r2SCAN+rVV10 gives Cd6S2Se3Te (space group P3m1) a volume of 28.2 Å³/atom.
mBJ predicts that BeHgS2 (space group Pmc21) has a calculated band gap of 2.07 eV.
PBEsol on HSE06 bands+SOC predicts that Al2CTe (space group I-42d) has an electron mobility at 300 K (mean over directions) of 546.8 cm²/(V s), an electron mobility at 300 K (in the basal plane) of 626.5 cm²/(V s), an electron mobility at 300 K (along c) of 387.2 cm²/(V s), a hole mobility at 300 K (mean over directions) of 69.06 cm²/(V s), a hole mobility at 300 K (in the basal plane) of 58.26 cm²/(V s) and a hole mobility at 300 K (along c) of 90.67 cm²/(V s).
GGA-PBEsol gives CsLiS (space group R-3m) a mean electron mass of 0.40 m_e.
rVV10 predicts that Sn2S2SeTe (space group P3m1) (+1% uniaxial strain along [1-100]) has a density of states within about 0.2 eV of the Fermi level of 0.271 states/eV per atom, an energy relative to the unstrained cell of 0.374 meV/atom and a uniaxial stress, positive in tension of 0.540 GPa.
r²SCAN gives FePt (space group Amm2) a lowest optical phonon at the zone centre (negative if imaginary) of 91.48 cm⁻¹.
PET-MAD-S 1.6+D3(BJ) (machine-learned potential) predicts that Ba2ZnSeO6 (space group Fm-3m) (-1.2% biaxial strain in the (001) plane) has a lowest optical phonon at the zone centre (negative if imaginary) of 90.76 cm⁻¹.
r²SCAN gives Ru2GeSb (space group Pmc21) a density of 9.914 g/cm³, a mean distance to the nearest neighbour of 2.485 Å, a lattice constant a of 3.206 Å, a lattice constant b of 6.800 Å, a lattice constant c of 6.093 Å and a mean distance from the Ru site to its 10 nearest neighbours of 2.825 Å.